First-principles data

Q: What does DFT-PBEsol give for InAuO (P-42m)?
A: The mean atomic volume is 19.6 A^3/atom.